| crystal | symmetry | system | theory | remark | result |
|---|---|---|---|---|---|
| cubic ScAl | No. 221 | Os replacing Al | RPBE on r2SCAN geometries | not checked against measurements | defect formation energy of dissolved Os, chemical potentials fixed by bulk Os and bulk Al -0.46 eV |
| sinoite (disilicon dinitride oxide) | - | Cr replacing Si, charge 0, spin 1, about C1 symmetry, nucleus: Cr with 1 O at 1.73 Å and 3 N at 1.82 to 1.84 Å, part of the defect and with the most spin | PBEsol on HSE06 geometries | not checked against measurements | ⁵³Cr quadrupolar coupling constant C_Q -4.12 MHz |
| cubic Ga7AlAs8 | No. 216 | O replacing As, ordered alloy, 16e site, first shell of 1 Al and 3 Ga atoms, mean neighbour distance 2.45 Å | DD-RSH-CAM | spin-orbit coupling matters here, and is left out; this method missed its lab check | (1+/1-) defect level above the top of the valence band 0.94 eV; (1+/1-) defect level below the bottom of the conduction band 0.76 eV |
| a-InGaZnO (In:Ga:Zn = 3:1:1) | - | O atom (bonded to 3 In; to 4 In without the defect; 3.62 Å from the defect) at an O vacancy holding two H (charge 0; as two H on metals; the missing O was bonded to 2 In and 1 Ga; nearest metals In at 1.8 Å, Ga at 2.0 Å, In at 2.9 Å, Zn at 3.1 Å and In at 3.3 Å) | r²SCAN | such values missed their lab check; a learned potential made the glass; includes a lasting rearrangement of the glass | ¹⁷O quadrupolar coupling constant C_Q 3.71 MHz; asymmetry parameter of the nuclear quadrupole interaction 0.33 |